DFT results

## gas-phase reaction TaCl5(NH3) → TaCl5 + NH3
PBE0-D3(BJ) results
remark: not checked against measurements
ΔH_diss(298 K) of the bond: 114.1 kJ mol⁻¹
entropy of reaction, ΔS_rxn (T = 298 K, P = 1 bar): 150 J/(mol K)